First-principles data

We ran GGA-PBEsol on the Bi(Ge) defect (site 2 of 3) in CaGeO3 wollastonite (1 in 6) and found that its substitution energy is 3.73 eV.

We ran r2SCAN meta-GGA on LaYLu2O6 (space group Pmn2_1) and found that its hole mass (harmonic mean over directions) is 1.191 m_e and its median energy of the optical transitions is 9.151 eV.

When Y2IrNi (space group P4/mmm) is calculated with GGA-PBEsol, the density of states within about 0.4 eV of the Fermi level is 0.541 states/eV per atom.

When the Ga(Ge) defect in wurtzite-stannite Cu2HgGeS4 (1 in 4) is calculated with r2SCAN+SOC, the substitution energy is -0.86 eV.

When AuAl (space group P-6m2) is calculated with WC, the density of states within about 0.4 eV of the Fermi level is 0.294 states/eV per atom.

We ran GGA-PBEsol on a neutral Pt-on-Mg antisite in Mg2PtPd3 (space group Cmmm) (36-atom cell, from the pure elements) and found that its formation energy is 1.19 eV.

We ran HISS on MgLa2Y (space group C2/m) and found that its theoretical band gap is 0.00 eV.

When the (110) face of YTaN2O (space group Pmc2_1) (9.0 Å film) is calculated with vdW-DF-C09, the electron affinity is 2.74 eV.

We ran HSE06 hybrid DFT on Au3Ag9Sn4 (space group P3m1) and found that its density of states within about 0.4 eV of the Fermi level is 0.246 states/eV per atom.

When Y2ScIrGa3Sn2 (space group Amm2) is calculated with PET-MAD-S 1.6 (machine-learned potential), the volume is 21.1 Å³/atom.

When Zr substituting for Ti in Ti3NbN4 (space group Pm-3m) (1 in 12) is calculated with AM05, the density of states within about 0.4 eV of the Fermi level is 0.431 states/eV per atom.

We ran r2SCAN+D4 on In3PAs2 (space group Pm) and found that its volume is 27.3 Å³/atom.

When the (10-10) surface of CaCuIn (space group P-62m) (19.1 Å film) is calculated with r2SCAN+SOC (remark: doubtful: it includes the strain energy of another functional's geometry), the surface energy is 0.95 J/m2.

When Cs2MgI4 (space group I4/mmm) is calculated with HSE06 hybrid DFT, the theoretical widest gap near the Fermi level is 3.524 eV and the theoretical gap between filled and empty levels is 3.524 eV.

When the neutral B(i) defect in CuAu2Te4 (space group C2/m) (28-atom cell, from the pure elements) is calculated with PET-OMat-S (machine-learned potential), the formation energy is 2.00 eV.

When the neutral V(Bi) defect in KBa2BiO (space group P4/mmm) (40-atom cell) is calculated with AM05 (remark: doubtful), the net spin moment of the cell is 0.244 μB and the largest spin moment on one atom is 0.002 μB.